With HSE06+D3, we obtain for ZrAs₂O₆F₂ (space group #164) (-2.4% axial strain in the [0001] direction) an average Poisson strain of 0.185 %.
With DFT-PBEsol, we obtain for KNbS3 (space group Amm2) (-3.6% uniaxial strain along [001]) an average Poisson strain of 1.052 %.
Calculations on corundum-type indium sulfide (-0.75% axial strain in the [0001] direction) with DFT-HSE06 yield an average Poisson strain of 0.200 %.
Calculations on CrFe₅Al₂ (space group #139) (+1.2% axial strain in the [001] direction) with DFT-PBEsol yield an average Poisson strain of -0.453 %.
Calculations on Hf₄SnS₇Se₃ (space group #156) (+1.6% axial strain in the [112̄0] direction) with HSE06+D3 yield an average Poisson strain of -0.306 %.
Calculations on Ti₄O₅ (space group #87) (+1% axial strain in the [001] direction) with DFT-r2SCAN yield an average Poisson strain of -0.200 %.
With DFT-r2SCAN, we obtain for BaAuP (space group #187) (+1% axial strain in the [0001] direction) an average Poisson strain of -0.202 %.
Calculations on Cd₄S₂SeTe (space group #156) (-3% axial strain in the [0001] direction) with DFT-PBEsol yield an average Poisson strain of 1.028 %.